crystal & symmetry & functional & result \\
\hline
MgSc2Rh & P4/mmm & GGA-PBEsol & lowest zone-center optical phonon frequency (negative if imaginary) 128.3 1/cm \\
Pd3In & Pm-3m & GGA-PBEsol & compression modulus 173 GPa \\